DFT results

Q: What does PBE0 give for monoclinic calcium aluminum tantalum oxide (Ca<sub>2</sub>AlTaO<sub>6</sub>) in #14?
A: The PBE0 band gap is 6.65 eV.